Simulation summary

Within harmonic transition-state theory on RPBE//rev-vdW-DF2, the elementary step SiH3CH2CHCH2* + * → SiH2CH2CHCH2* + H* on CoSi2(111) with Si termination (remark: the reactant is unbound in this method, so this means little) is found to have a lg(k_fwd/s⁻¹) at 200 °C of 4.4, a lg(k_fwd/s⁻¹) at 300 °C of 5.7 and a lg(k_fwd/s⁻¹) at 400 °C of 6.6.